Computed values

Hf5CuSn3 (P63/mcm, no. 193), +2% biaxial strain in the (0001) plane by PBE (remark: doubtful: it includes the strain energy of another functional's geometry) => strain energy -7.655 meV atom⁻¹
Fe8PtNi3 (P-3m1, no. 164), +1.5% uniaxial strain along [0001] by EAM (force field) => strain energy 1.853 meV atom⁻¹, uniaxial stress (tension positive) 3.350 GPa
Ga3Al3N5As (Cm), +2% biaxial strain in the (010) plane by PET-OMat-S (machine-learned potential) => strain energy 8.892 meV atom⁻¹, mean in-plane stress (negative in compression) 5.521 GPa
monoclinic lithium metavanadate (C2/c, no. 15), -3% uniaxial strain along [001] by PBEsol => strain energy 2.822 meV atom⁻¹, uniaxial stress (tension positive) -2.489 GPa
Cd5ZnS6 (R3, no. 146), -3% biaxial strain in the (0001) plane by PBEsol (remark: doubtful) => strain energy 14.80 meV atom⁻¹
La8Te (P-62m, no. 189), +1.5% biaxial strain in the (11-20) plane by PET-OMat-S (machine-learned potential) => strain energy 2.293 meV atom⁻¹, mean in-plane stress (negative in compression) 0.659 GPa
Ba2TiSnO6 (P4mm, no. 99), -0.5% biaxial strain in the (001) plane by PBE => strain energy 0.706 meV atom⁻¹, mean in-plane stress (negative in compression) -1.433 GPa
t-selenium, +1.6% biaxial strain in the (10-10) plane, other dimensions held by PBEsol+D3(BJ) => strain energy 5.475 meV atom⁻¹, mean in-plane stress (negative in compression) 2.297 GPa